When a vanadium (110)/corundum-structured alumina (0001) stack is calculated with r2SCAN+rVV10 (remark: this method failed a lab check: a work of adhesion's change between two substrates), the interfacial work of separation is 2.00 J m⁻², the effective work of adhesion min(W_sep, 2γ_metal) is 2.00 J m⁻² and the Young contact angle θY is 108 °.
We ran r2SCAN with HSE06 band edges on silicon (111) contacted by PdGa5 (remark: this method failed its lab check) and found that its Ec − EF at the interface is 0.75 eV and its EF − Ev at the interface is 0.37 eV.
When Ti2AlN (0001) on a Zr3GeO8 (101) substrate is calculated with r2SCAN+rVV10, the minimum distance across the interface d_min is 1.97 Å and the dipole potential step across the interface is 2.43 eV.
When a 4H-SiC channel with an a-Ta0.8Hf0.2O2.06N0.23 dielectric is calculated with r2SCAN with hybrid band edges (remark: a learned potential made the glass; this method failed a lab check: barrier for electrons), the band offset CBM(Ta0.8Hf0.2O2.06N0.23) − CBM(4H-SiC) is 0.329 eV.
When a silicon channel with an a-ErLaO3 dielectric is calculated with dielectric-dependent PBE0 (remark: a learned potential made the glass; this method failed its lab check; 4f levels left out), the calculated forbidden gap width of the dielectric is 5.273 eV.
When ScSi on Ga2AsSb(110) is calculated with r2SCAN with HSE06 band edges (remark: this method failed a lab check: a barrier's change between two contacts on one III–V crystal; this method failed a lab check: a barrier's change between two nitrides or other such compounds on Si or Ge), the Ec − EF at the interface is 0.00 eV and the EF − Ev at the interface is 0.41 eV.
We ran r2SCAN+rVV10 on ditungsten boride (101) on a Cu2HgSiTe4 (110) substrate (remark: this method failed a lab check: work of separation) and found that its interfacial work of separation is 2.65 J m⁻².
When a-Al2O3 with a Zn3Sb overlayer is calculated with DFT (r2SCAN) (remark: a learned potential made the glass; this method failed a lab check: effective work function on HfO₂), the metal gate effective work function is 3.891 eV.
We ran r2SCAN with HSE06 band edges on cadmium selenide (0001) contacted by hafnium (remark: this method failed a lab check: a barrier's change between two contacts on one III–V crystal; this method failed a lab check: a barrier's change between two nitrides or other such compounds on Si or Ge) and found that its Ec − EF at the interface is -0.23 eV and its EF − Ev at the interface is 1.65 eV.
We ran r2SCAN+rVV10 with HSE06 band edges on P4/mmm TiAlN2(001) [rock salt (100)] on P63/mmc MoSe2(0001) (remark: this method failed a lab check: a barrier's change between two metals on one substrate) and found that its Ec − EF at the interface is 0.38 eV and its EF − Ev at the interface is 1.02 eV.
We ran r2SCAN with HSE06's opening on amorphous SiO2/largely crystalline HfO2 with an oxide layer of 50% B and 50% Ce (remark: a learned potential made the glass) and found that its calculated bandgap (slab calculation) is 2.585 eV.
When AlSi3 on amorphous ZrO2 is calculated with r2SCAN with HSE06 band edges (remark: a learned potential made the glass; doubtful), the EF − Ev at the interface is 4.196 eV.
When Co2AlSi2 (0001)/cadmium silicon arsenide (110) is calculated with r2SCAN+rVV10 with HSE06 band edges (remark: this method failed a lab check: a barrier's change between two metals on one substrate), the Ec − EF at the interface is 0.58 eV and the EF − Ev at the interface is 0.87 eV.
When gallium arsenide (100) on a Ba2ZnO3 (001) substrate is calculated with r2SCAN+rVV10, the interfacial work of separation is 1.09 J m⁻², the minimum distance across the interface d_min is 1.84 Å and the dipole potential step across the interface is 2.29 eV.
We ran r2SCAN+rVV10 with HSE06 band edges on Pnma Sb2S3(100) on P-4m2 HgCdTe2(100) [zincblende (110)] and found that its band offset VBM(Sb2S3) − VBM(HgCdTe2) is -0.69 eV and its band offset CBM(Sb2S3) − CBM(HgCdTe2) is 0.66 eV.
We ran r2SCAN with HSE06 band edges on Y3Si5 on Si(111), with segregated Sb (remark: this method failed its lab check) and found that its Ec − EF at the interface is 0.03 eV and its EF − Ev at the interface is 1.08 eV.